compound & system & functional & remark & Rh 3d5/2 binding energy (referenced to the Fermi level, calibrated to one measured line) [eV] & ΔBE(Rh 3d5/2) vs. the substrate peak [eV] \\
\hline
pristine Rh(111) & surface Rh atom (bonded to 9 Rh, and to P of the adsorbate; 0.1 Å above the adsorbate-free surface's top heavy atom) beside reacted PH3 (split into HP (on Rh) and 2 × H (on Rh)), coverage 1.01 per nm² & PBEsol ΔSCF on r2SCAN+rVV10 geometries & its lab check passed, but had no case like this; other products may be lower & 307.07 & -0.15 \\